Simulation summary

Cu-Zn compound CuZn (Pm$\bar{3}$m, cubic), cleavage on the (110) plane, interlayer spacing 2.06 Å at the cut, mixed Cu/Zn termination on both faces
functional: DFT (r2SCAN)
cohesive stress at a rigid separation of 0.15 Å: 11.1 GPa
cohesive stress at a rigid separation of 0.3 Å: 16.7 GPa
cohesive stress at a rigid separation of 0.45 Å: 19.3 GPa
cohesive stress at a rigid separation of 0.5 Å: 19.3 GPa
cohesive stress at a rigid separation of 0.6 Å: 19.1 GPa
cohesive stress at a rigid separation of 0.8 Å: 17.5 GPa